Calculated properties

Q: What does PET-OMat-S+D3(BJ) (machine-learned potential) give for In2Ga2ScAlN6 in P1?
A: The volume is 13.0 Å³/atom.

Task: estimate the GGA-PBEsol result for ordered Ge0.5Si0.5O2(010) surface in Cmmm (12.3 Å thick).
Answer: electron affinity 5.44 eV

Task: estimate the rev-vdW-DF2 result for a freestanding sheet of FeSe in P4/nmm (2 monolayers) (remark: doubtful).
Answer: mean distance to the nearest neighbour 2.299 Å, height between the outermost atoms 8.315 Å and mean spacing of the layers 5.503 Å

Task: estimate the GGA-PBEsol result for FeB-type HfSi(100) surface in Pnma (17.2 Å thick).
Answer: density of states within about 0.2 eV of the Fermi level 0.427 states/eV per atom

Task: estimate the DFT-LDA result for SnSSe in Cm (remark: doubtful).
Answer: electron effective mass 0.30 m_e

Q: What does PW91 give for a neutral native Ru interstitial in RuBr3 in P63/mcm (biaxial ε∥ = +1.2% on (0001), 24 atoms/cell) (remark: doubtful)?
A: The density of states within about 0.4 eV of the Fermi level is 0.421 states/eV per atom.

Q: What does GGA-PBE give for the (010) surface of Rb2Pd3Se4 in Fddd (8.5 Å film)?
A: The surface energy is 0.65 J/m2.

Q: What does GGA-PBEsol give for a (0001) film of CrSn2 (about 7 Å thick, with W for the outermost Cr)?
A: The mean distance to the nearest neighbour is 2.805 Å, the height between the outermost atoms is 5.300 Å and the distance from a replaced site to the nearest atom of the rest of the film is 2.664 Å.

Q: What does DFT-LDA give for MgPbTi2O6 in I4mm?
A: The volume is 12.2 Å³/atom.

Q: What does GGA-PBEsol give for Si-site P (site 7 of 13) in ordered Ge0.1875Si0.8125 in Cm (doped with 7.69% phosphorus)?
A: The calculated gap between filled and empty levels is 0.000 eV.

Task: estimate the r²SCAN result for a neutral C vacancy (next to 3 Hf and 3 Nb) in Hf2Ta2NbC5 in Cm (30-atom cell).
Answer: mean outward shift of the defect site's first shell of neighbours 0.122 Å and largest shift of a host atom 0.159 Å

Task: estimate the GGA-PBE result for a freestanding sheet of ordered MgSbSe1.5S1.5 (remark: doubtful: the cell and its end members may not have kept one structure).
Answer: energy of mixing from MgSbSe3 and MgSbS3 as such sheets 0.856 meV/atom